Within r2SCAN+U, tetragonal Mn3ZnO4 (I-42m, tetragonal) is found to have a mass density of 4.74 g/cm³ and a decomposition energy (negative if stable) of 17 meV/atom.
The (102) surface of InGaS2 (P2/m) was studied in r2SCAN+rVV10, where its E_surf equals 0.65 J m-2.
cubic MoBe3N4 (P-43m, cubic) (temperature: 300, mass of: Mo, mass: 200.0) was studied in Boltzmann equation in the hybrid HSE06, with Mo's mass set to 200, where its relative coherence contribution to the lattice thermal conductivity at 300 K (BTE, HSE06, mass of one element modified) equals 0.61 %, its 4ph share of the total scattering rate of heat-carrying phonons at 300 K (HSE06 phonon BTE, mass substitution on one element) equals 3.4 %, its Λ50% of κL accumulation (300 K, BTE, HSE06, one element's mass changed) equals 166.4 nm, its HSE06 phonon BTE thermal conductivity in the a direction at 300 K with a modified mass for one atomic species equals 54.51 W/m·K, its κL along b at 300 K (BTE, HSE06, one element's mass modified) equals 54.51 W/m·K and its HSE06 phonon thermal conductivity in the c direction at 300 K from the Boltzmann transport equation with the mass of one atomic species changed equals 54.51 W/m·K.
SrMg(TeO3)2 (Pnma) was studied in r2SCAN meta-GGA, where its computed direct band gap equals 3.85 eV.
Within r2SCAN+rVV10, cubic ordered In0.25Al0.75Sb (P-43m, cubic) is found to have a total magnetic moment per atom of 0.00 μ_B/atom.
Within r2SCAN meta-GGA, orthorhombic Co7Fe2Si3 (Immm, orthorhombic) is found to have a maximum local magnetic moment of 3.00 μB, a Js of 1.36 T, a modulus of the electron spin polarization P(EF) of 61 % and an E(lowest non-FM order) − E(FM) of 109 meV per magnetic atom.
MgGe4Se2 (R-3m) was studied in HSE06+D3, where its V/N equals 22.5 Å3/atom.
Within r2SCAN meta-GGA, Ba5Nb2O9 (I4/mmm) is found to have a formation energy of -2.98 eV atom⁻¹.
CsYMnSe3 (Cmcm) was studied in r2SCAN+rVV10, where its formation energy equals -1.70 eV atom⁻¹.
Within r2SCAN meta-GGA, ZnBe3Te4 (I212121) is found to have a V/N of 24.0 Å3/atom.
Within r2SCAN meta-GGA, marcasite-type ruthenium ditelluride is found to have a compression modulus of 115 GPa.
Within r2SCAN meta-GGA, Pd2TiO6 (P21/m) is found to have a mass density of 5.66 g/cm³ and a cohesive energy Ec of 4.70 eV atom⁻¹.
Within r2SCAN meta-GGA, tetragonal Au3ReTa2 (P4/mmm, tetragonal) is found to have a mass density of 18.50 g/cm³, a decomposition energy (negative if stable) of 111 meV/atom, a cohesive energy Ec of 5.73 eV atom⁻¹ and an electronic density of states at the Fermi level N(EF) of 0.54 per eV per atom.
orthorhombic MnZn2RbCsTe4 (Ima2, orthorhombic) was studied in r2SCAN+rVV10, where its maximum local magnetic moment equals 4.33 μB, its Js equals 0.00 T and its E(lowest non-FM order) − E(FM) equals -8 meV per magnetic atom.
pyrite-type zinc disulfide was studied in HSE06 hybrid DFT, where its formation energy equals -0.49 eV atom⁻¹.
hexagonal V3ScB8 (P6/mmm, hexagonal) was studied in r2SCAN meta-GGA, where its mass density equals 4.77 g/cm³, its decomposition energy (negative if stable) equals 0 meV/atom, its cohesive energy Ec equals 6.46 eV atom⁻¹ and its electronic density of states at the Fermi level N(EF) equals 0.29 per eV per atom.